Si: silicon with 1 B and 1 P added, and 4 Si removed, structure 3b3748 by PBEsol => energy from the start -0.31 eV
HfO2: monoclinic HfO2 with 1 Si and 2 H added, and 1 Hf and 1 O removed, in charge state −2, structure 526209 by PBEsol => energy from the start -1.22 eV
ZrO2: monoclinic ZrO2 with 1 C and 1 Y added, and 1 Zr removed, in charge state −1, structure 4ad6f3 by PBEsol => energy from the start -0.19 eV
SiC: 4H-SiC with 1 Al and 2 C added, and 2 Si removed, in charge state −1, structure 9f6bad by PBEsol => energy from the start -0.21 eV